DFT results

Q: What does HSE06 give for Zn substituting for Ni (site 2 of 3) in Sr2Ni4Ga3Sn (C222) (1 in 12)?
A: The ΔE_sub is 0.3 eV.